Calculations on Sc3InN4 in C2/c with r²SCAN yield a me* of 0.43 m_e.
With LDA, we obtain for Na2H4InO4Cl in P4/nmm a me* of 0.45 m_e.
With LAK, we obtain for ScInSi2O7 in Imma (under biaxial strain of -3% in the (001) plane) a me* of 0.63 m_e.
Calculations on Sn4GeSSe9 in Cm with r²SCAN+D3(BJ) (remark: doubtful) yield a me* of 0.43 m_e.